Simulation summary

Compound & Symmetry & System & Method & Remark & Result \\
\hline
B$_2$BaRh$_2$ & I4/mmm & crystal structure from r2SCAN & r2SCAN meta-GGA & - & product ρλ of resistivity and mean free path (constant mean free path, along a) 23.8 ×10⁻¹⁶ Ω m²; product ρλ of resistivity and mean free path (constant mean free path, along c) 46.6 ×10⁻¹⁶ Ω m²; product ρλ of resistivity and mean free path (constant mean free path, from the conductivity's mean over directions) 28.4 ×10⁻¹⁶ Ω m² \\
methylated amorphous SiO$_2$ with 2.8 Si-CH$_3$/nm² and 1.4 OH/nm² (model of SiOCH) & - & reaction O-[C3H9Si]* + Ru(acac)2(CO)2 → O-Ru(acac)(CO)2* + [C3H9Si]acac (Ru(acac)2(CO)2 = bis(acetylacetonato)dicarbonylruthenium) at a full inhibitor layer of (dimethylamino)trimethylsilane (bound by SiMe3(NMe2) + H* → SiC3H9* + C2H7N; 0.7 per nm²), 10 Pa gas pressure, 1.45 nm² cell & transition-state theory on HSE06-D3(BJ)//r²SCAN+rVV10 & not checked against measurements; one patch of a glass that a learned potential made; the slab may have a lower form; with estimated vibrations & log10 of the net rate per site in s⁻¹, ignoring competing reactions (150 °C) -34.4; log10 of the net rate per site in s⁻¹, ignoring competing reactions (250 °C) -28.4; log10 of the net rate per site in s⁻¹, ignoring competing reactions (350 °C) -24.4 \\
unsupported 3-cation-layer ZrO$_2$ (110) slab cleaved from the centrosymmetric orthorhombic Pbcn phase & - & orientation given in the axes of a 5.0 × 5.6 × 5.2 Å cell, both faces clean & r²SCAN+rVV10 & this method missed its lab check; the Pbcn crystal isn't quite a minimum; it may have no barrier to the lower form; only metastable & change from the bulk in the spacing between cation layers 1 and 2 (counted from the surface, mean of both faces) -2.9 % \\
hydroxylated wurtzite ZnO(0001), with 5.6 bridging OH per nm² & - & gain peak (mostly the umbrella of CH3 bonded to Si) in the infrared difference spectrum (after less before, reacting groups only, field normal to the surface, 20 cm-1 line width) of the step O-H* + SiMe3(NMe2) → O-SiMe3* + HNMe2, 1.1 nm² cell & r²SCAN+rVV10 & not checked against measurements; the slab has an unscreened polarization field; the product may have lower forms & infrared intensity gained (per cell, as that of one line of the same height) 17 km/mol \\
3R-MoS$_2$ & - & B at an interstitial site & HSE06 hybrid DFT & a lower state may be missing; a charge may not be stable; this method missed its lab check on levels & zero phonon line (electron capture at charge 0) 0.77 eV; relaxation energy (electron capture at charge 0) 0.05 eV; emission peak if radiative (electron capture at charge 0) 0.72 eV; emission width at 300 K (electron capture at charge 0) 0.11 eV \\
gaseous MoBr5 & - & name: molybdenum pentabromide & CCSD(T)//ωB97X-D3(BJ) & not checked against measurements & vertical ionization energy 8.70 eV; vertical electron affinity 3.46 eV; adiabatic electron affinity 4.19 eV; anion vertical detachment energy 4.17 eV \\
Ge & Fd$\bar{3}$m & slip by 1/2[1$\bar{1}$0] on the (111) plane, shuffle set, 2% biaxial compressive strain in the slip plane & r2SCAN meta-GGA & not checked against measurements & unstable stacking fault energy (relaxed only along the normal) 1429 mJ/m²; fraction of the slip at the energy's maximum (relaxed only along the normal) 0.5; greatest restoring stress (relaxed only along the normal) 12.02 GPa \\
TiHF* dissociation to TiH* + F* on the TiN(100) surface exposing both N and Ti & - & - & rev-vdW-DF2 & this method missed its lab check & activation barrier from the adsorbed reactant 1.66 eV \\
interstitial F in amorphous Ga-Zn-O with an Ga/Zn atomic ratio of 2/1 & - & at a site where it rests at charge -1 as a fluoride ion, with F bonded to Zn at 2.04 Å, Zn at 2.09 Å, Zn at 2.27 Å, Zn at 2.39 Å, Fermi level at the conduction band minimum, against ½F2 & DD-PBE0 & a learned potential made the glass; not checked against measurements; one site in one model & formation energy (charge -1) -4.38 eV \\
SnCl$_4$ on the Si(100)-(2×1):H surface, one H on every dimer atom & - & coverage 0.85 × 10¹⁴ cm⁻², molecular state & r²SCAN+rVV10 & at best metastable, as a reacted form is lower in r2SCAN+rVV10 & deformation energy of the surface 0.02 eV; deformation energy of the adsorbate 0.01 eV; interaction energy of the deformed adsorbate and surface -0.41 eV; nonlocal dispersion term of the adsorption energy -0.33 eV; zero-point energy change on adsorption 0.01 eV; highest harmonic wavenumber of the adsorbate 394 cm-1 \\
clean Cu(111) & - & reaction toluidine → C7H8N* + H* (by N-H scission; toluidine = p-toluidine), A = 0.88 nm² per cell & r²SCAN+rVV10 & - & Bader charge of the reacting N atom at the transition state -1.12 e; Bader charge of the reacting H atom at the transition state -0.03 e \\
intermediate in the aqueous cleavage of the Si-N bond of Si(OH)3-N(SiH3)2 (a cluster model of silicon nitride) by H3PO4 & - & 3 further explicit waters, etchant at 1 mol/L, associative path; at this point: adduct & ωB97M-V/SMD//B3LYP-D4 & - & Si-N Wiberg bond order (bond to the leaving group) 0.34; intrinsic atomic orbital charge on the central Si 1.86 e; intrinsic atomic orbital charge on the leaving N -1.11 e \\
gaseous Mo(C4H6)(CO)⁺ & - & doublet, cation of: (butadiene)(carbonyl)molybdenum & ωB97X-D3(BJ) & a ground state's spin is unsure & shortest Mo-C distance (center to ligand) 1.978 Å; longest Mo-C distance (center to ligand) 2.192 Å; C-Mo-C4H6 angle 95 degrees \\
polar Pca2_1 Hf$_{0.5}$Zr$_{0.5}$O$_2$(001) slab between the (110) faces of two molybdenum electrodes shorted together & - & 8 cation planes thick, ordered alloy, bcc Mo strained to fit the film, abrupt single-domain model, polarization counted from cubic fluorite, with 1/2 F added for each outermost cation at its top interface, polarized toward the top interface, at the interface that the polarization points toward & r²SCAN+rVV10 & not checked against measurements & distance from the film's outermost cations to the electrode's first plane 2.73 Å; buckling of the electrode's first plane 0.32 Å; Bader charge of the nearer half of the electrode 1.86 e/nm²; mean Bader charge of the film's outermost F -0.81 e; mean Bader charge of the film's outermost O -1.26 e; greatest height of the film's F beyond its outermost cations 0.20 Å \\
cyclo-C(CH$_2$CH$_3$)CH$_2$CH$_2$CHCHCH adsorbed on Mo(111) & - & - & r²SCAN+rVV10//rev-vdW-DF2 & the same calculation in rev-vdW-DF2 missed its lab check on binding energies & harmonic free energy of adsorption at 10 Pa (200 °C) -1.55 eV; harmonic free energy of adsorption at 10 Pa (300 °C) -1.25 eV; harmonic free energy of adsorption at 10 Pa (400 °C) -0.96 eV \\
CH$_3$CHCH$_2$* dissociation to CH$_2$CHCH$_2$* + H* on the CoAl(110) surface exposing both Al and Co & - & - & harmonic transition-state theory on rev-vdW-DF2 & this method missed its lab check on barriers & log10 of the forward rate constant in s⁻¹ (200 °C) 8.6; log10 of the forward rate constant in s⁻¹ (300 °C) 9.4; log10 of the forward rate constant in s⁻¹ (400 °C) 10.0; log10 of the backward rate constant in s⁻¹ (300 °C, per site at unit coverages) 6.1; log10 of the reaction probability per collision from the gas (300 °C) 0.0 \\
nitrogen substituting for oxygen in amorphous InGaZnO$_4$ with a low density of 4.75 g/cm³ & - & O site, original bond lengths 1.84 Å (Ga), 2.04 Å (In), 2.11 Å (In), Fermi energy at the CBM, relative to ½N$_2$ and ½O$_2$ & HISS & a learned potential made the glass; not checked against measurements, and a related check on crystals missed; a single hole may be bound too weakly; one site in one model & formation energy (charge 0) 4.84 eV \\
the gas-phase dissociative electron attachment e⁻ + OiPr → iPr⁻ + O & - & parent molecule: isopropoxyl radical & r²SCAN-D4//ωB97X-D3(BJ) & not checked against measurements & thermochemical threshold energy at 0 K 4.34 eV \\
aqueous-phase H$_2$O$_2$ oxidation of the Ge-H bond in the Ge(GeH$_3$)$_3$-H cluster model of Ge & - & 3 extra explicit waters, c(etchant) = 1 mol/L, oxidation in one step & PBE0-D3(BJ)/SMD//B3LYP-D4 & this method missed its lab check & Gibbs energy of the reactant complex relative to the separated reactants (25 °C) 26.7 kJ/mol; Gibbs energy of the transition state relative to the separated reactants (Ge-O forms, H-O forms, Ge-H breaks, O-O breaks and 4 H transfers, 25 °C) 116.6 kJ/mol; Gibbs energy of the product complex relative to the separated reactants (25 °C) -334.6 kJ/mol \\
amorphous In-Ga-Zn oxide (In:Ga:Zn = 2:1:2) & - & O atom (bonded to 3 In and 1 Zn at 2.05 to 2.32 Å), defect-free, quenched sample 1 & r²SCAN with semicore states & such values missed their lab check; a learned potential made the glass & quadrupole coupling C_Q of ¹⁷O -2.91 MHz \\
Cu(CH3C(CH2)CH3) adsorbed on Al-terminated θ-CuAl2(001) & - & - & rev-vdW-DF2 & - & shortest bond from adsorbate Cu to surface Cu 2.36 Å; shortest bond from adsorbate Cu to surface Al 2.56 Å; longest Cu-C bond length within the adsorbate 2.18 Å; longest C-C bond length within the adsorbate 1.51 Å \\
O vacancy near the (0001)-oriented 4H-SiC/Al$_2$O$_3$ interface & - & 0.5 Å into the amorphous Al2O3 from interface 2, the C face, (000-1), of 4H-SiC against Al2O3, at a site bonded to 1 Al + 1 C & HSE06 hybrid DFT & one site in one model; one charge is only metastable; a lower structure may be missing; this method missed its lab check & transition level above valence band of 4H-SiC (+2/+1) -0.34 eV; transition level below conduction band of 4H-SiC (+2/+1) 3.48 eV; transition level above valence band of amorphous Al2O3 (+2/+1) 2.06 eV; transition level below conduction band of amorphous Al2O3 (+2/+1) 3.38 eV \\
isolated neutral Kr–Rb atom pair & - & head-on impact, CM-frame energies, lowest electronic state obtained & scalar-relativistic PBE0 & not checked against measurements & distance of closest approach (at 1 eV) 2.638 Å; distance of closest approach (at 3 eV) 2.301 Å; distance of closest approach (at 10 eV) 1.923 Å; distance of closest approach (at 30 eV) 1.568 Å; distance of closest approach (at 100 eV) 1.183 Å; distance of closest approach (at 300 eV) 0.884 Å \\
isolated neutral H–He atom pair & - & lowest-lying state found, rV(r)/(Z_1Z_2) in atomic units & scalar-relativistic r²SCAN & not checked against measurements & screening function (0.6 Å apart) 0.128; screening function (0.7 Å apart) 0.107; screening function (0.8 Å apart) 0.0909; screening function (0.9 Å apart) 0.0763; screening function (1 Å apart) 0.0633; screening function (1.1 Å apart) 0.0520 \\
a parallel bilayer of BN sliding from Ab Bc to Ab Ca stacking & - & at +4% biaxial strain, sites lettered from the bottom, anions in capitals & HSE06-D3(BJ) on r²SCAN+rVV10 geometries & not checked against measurements & change in the electrostatic potential step (vacuum above minus below) -269.4 mV; switchable 2D polarization (half the magnitude of the change in the vertical dipole per area) 1.193 pC/m \\
Ni$_2$Si (012) & Pnma & outer planes as cut: Si/Si/Ni/Ni at depths of 0.0/0.1/0.4/0.5 Å, axes: 5.0 × 3.7 × 7.0 Å & rev-vdW-DF2 & not checked against measurements & surface energy (at mid-range chemical potentials) 2.2 J/m2; surface energy (Si-poor limit) 2.3 J/m2; surface energy (Si-rich limit) 2.0 J/m2 \\
α-Al$_2$O$_3$ & R$\bar{3}$c & C replacing O, most stable geometry for each charge state & HSE06 hybrid DFT & the supercell may bias an open shell's anisotropy; not checked against measurements & transition level above the valence band top at a hydrostatic volume change of -1.5% (0/-1) 3.794 eV; transition level above the valence band top at a hydrostatic volume change of +1.5% (0/-1) 3.717 eV; transition level above the valence band top at -2% biaxial strain in the (001) plane (0/-1) 3.893 eV; transition level above the valence band top at +2% biaxial strain in the (001) plane (0/-1) 3.423 eV; transition level above the valence band top at -1% strain under uniaxial stress along [100] in the most favourable orientation (0/-1) 3.793 eV; transition level above the valence band top at +1% strain under uniaxial stress along [100] in the most favourable orientation (0/-1) 3.691 eV \\
AlN(10-10), with one NH2 on each top Al and one H on each top N, after replacing 4.3 NH2 per nm² by Cl & - & surface area of 0.93 nm² per cell & rev-vdW-DF2//r²SCAN+rVV10 & - & shift of the vacuum level from the unmodified surface (against the potential deep in the slab) 0.64 eV \\
isolated neutral S–Xe atom pair & - & lowest-energy electronic solution found, vs. two non-interacting atoms & scalar-relativistic ωB97M-V & not checked against measurements & interaction energy (3.25 Å apart) 0.018 eV \\
t-ZrO$_2$:Sc (P42/nmc) with 6.25% Sc on the cation sublattice and 1.56% charge-compensating V_O on the O sublattice & - & in-plane lattice fixed to the polar phase's (001) plane at -1% biaxial strain, most stable orientation of this phase, one Zr$_{30}$Sc$_2$O$_{63}$ special quasirandom structure & DFT-LDA & not checked against measurements & shortest edge of the pseudocubic cell 4.965 Å; middle edge of the pseudocubic cell 5.036 Å; longest edge of the pseudocubic cell 5.149 Å \\
amorphous In-Ga-O with In:Ga = 3:1 & - & O atom (neighbours Ga at 1.82 Å (which has 4 O), In at 2.14 Å (5 O), In at 2.19 Å (5 O)), defect-free, melt-quenched sample 3 & r2SCAN meta-GGA & not checked against measurements; a learned potential made the glass & initial-state O 1s binding-energy shift (relative to its element's mean in the defect-free film) 0.11 eV \\
bare W(110) & - & reaction Hf(NMe2)4 → C8H23HfN4* + H* (by C-H scission; Hf(NMe2)4 = tetrakis(dimethylamido)hafnium) at a full inhibitor layer of p-toluidine (bound by toluidine → C7H8N* + ½ H2; 2.0 per nm²), 1.48 nm² cell, gas at 10 Pa & transition-state theory on rev-vdW-DF2//r²SCAN+rVV10 & not checked against measurements; an unconfirmed saddle; the inhibitors move aside, over an unknown barrier; with estimated vibrations & log10 of the rate constant of the reaction from the adsorbed state in s⁻¹ (250 °C) -6.7 \\